Calculated properties

DFT-r2SCAN predicts that Mg3WO6 (No. 148) (remark: doubtful) has an electron band mass of 2.15 mₑ.

DFT-r2SCAN predicts that BaSrTi2O6 (No. 6) (biaxially strained by +1.2% in the (001) plane) has an electron band mass of 0.78 mₑ.

optB88-vdW gives GaAl2As3 (No. 44) (ε_[100] = -2.4%, uniaxial) an electron band mass of 0.09 mₑ.

GFN1-xTB (tight binding) gives SnSi7C8 (No. 156) an electron band mass of 0.85 mₑ.